Simulation summary

outward hopping of O atoms at the Al3Sc(111) surface with Al/Sc termination, 1.1 × 10¹⁴ O atoms/cm², migration from the most favorable site 2.15–4.3 Å deep to the most favorable one no deeper than 2.15 Å by rev-vdW-DF2 (remark: not checked against measurements) → overall barrier (without zero-point energy) 0.14 eV, zero-point correction to the barrier -0.02 eV, rate prefactor (300 °C) 7.2e+12 s⁻¹
reaction in water of the NH2O⁻ anion with the silicon nitride model compound Si(NH2)3-NH2 to break the Si–N bond, microsolvated by 3 extra waters, 1 mol/L etchant, associative route by ωB97M-V/C-PCM//B3LYP-D4 (remark: this method missed its lab check; the change with temperature is unreliable; ωB97M-V's Si-N barriers are far below those from measured etch rates) → log10 of the Eyring rate per bond in s⁻¹ (80 °C, 1 mol/L of etchant) 3.3